First-principles data

Compound, Space group, System, Theory, Remark, Result, lab value
trigonal LiMgPd₂Al₂, P3̄m1, -, DFT-r2SCAN, -, shear modulus 61 GPa; Young's modulus 154 GPa, -
tetragonal AgHg₂AlS₄, I4̄2m, Na interstitial defect, a hydrogen-like model (on r²SCAN's band mass), a hydrogen-like estimate, "defect's donor level, below the conduction-band bottom 0.01 eV; defect's deepest level, from the nearer band edge 0.01 eV", -
orthorhombic Ca₃Pd₄As₄, Pmmm, -, DFT-r2SCAN, -, magnetic moment 0.0 μB/atom, -
monoclinic Zr₂NiP(012) surface, P2₁/m, non-spin-polarized, DFT-r2SCAN, -, work function 3.7 eV, -
orthorhombic ordered Hf₀.₅Ti₀.₅O₂, P2₁2₁2, -, "HSE06, of the electrons alone, at long wavelengths", -, birefringence 0.096; refractive index 2.235, "Hf0.5Ti0.5O2 (orthorhombic, Pbcn): refractive index 2.2 (film, at 550 nm, annealed, XPS Hf:Ti 0.38:0.62)"
Sr2HgZn2(PO4)2(TeO3)2, P21/c, -, r²SCAN+rVV10, -, bulk modulus 72 GPa, -
orthorhombic CeFeCo, Imma, -, DFT-r2SCAN, -, shear modulus 22 GPa; Young's modulus 62 GPa, -
β-Mn-type Mo₃Al₂C(221) surface, -, -, DFT-r2SCAN, -, surface energy 2.3 J/m2, -
triclinic CaCd₇Zn₈Se₈S₈, P1, -, DFT-r2SCAN, -, volume 24 Å³/atom, -
orthorhombic Ti₂Rh₅Sn, Pbam, -, DFT-r2SCAN, -, volume 15 Å³/atom, -
Sb2Te3, R-3m, -, HSE06+D3, -, magnetic moment 0.0 μB/atom, -
trigonal PbCu₂SiS₄(101̄0) surface, P3₂21, -, DFT-r2SCAN, -, ionization potential 4.9 eV, -
rock-salt ScSe, Fm-3m, -, DFT-PBEsol, -, magnetic moment 0.0 μB/atom, -
gamma-lead tetragermanate, -, -, DFT-r2SCAN, -, "density-of-states mass of the electrons 4.74 mₑ; density-of-states mass of the holes 8.29 mₑ; electrons' least distance to the next band, among the states near their edge 1.16 eV; electron mass in the lightest direction 0.83 mₑ; electron mass in the heaviest direction 21.36 mₑ; distance from the electrons' edge to the other spin's 0.00 eV", -
tetragonal ScHf₄TaGe₄(100) surface, P4/m, -, DFT-r2SCAN, -, work function 3.5 eV, -
rhombohedral elemental mercury(101̄1) surface, -, -, r²SCAN+rVV10, -, work function 4.2 eV, "Hg (solid, R-3m): work function 4.49 eV"